Calculated properties

Q: What does r²SCAN on r²SCAN+rVV10 geometries give for a Co atom (bonded to 4 C and Co, and to Si of the surface) of intact adsorbed Co2(CO)8 on CoSi2(111) (bare, Si-Co-Si termination) (surface concentration Γ = 0.91 nm⁻²) (remark: at best metastable, as a reacted form is lower)?
A: The Bader charge of Co (ground state) is 0.43 e, the Bader charge of Co (with the core hole, counting its charge) is 0.33 e and the adsorbate's gain of Bader electrons with the core hole (which overstates the charge transfer) is 0.89.

Task: estimate the r²SCAN on r²SCAN+rVV10 geometries result for a surface Co atom (bonded to 9 Co, and to O of the adsorbate; 0.1 Å above the adsorbate-free surface's top heavy atom; one of 2 alike) beside the adsorbed product of the step OMe* → O* + CH3* (earlier: OMe is adsorbed alone) on uncovered (0001) face of cobalt (surface concentration Γ = 1.19 nm⁻²) (remark: the product may have lower forms).
Answer: Bader charge of Co (ground state) 0.25 e, Bader charge of Co (with the core hole, counting its charge) 0.10 e, local spin moment of Co (ground state) 1.88 μB and local spin moment of Co (with the core hole) 0.56 μB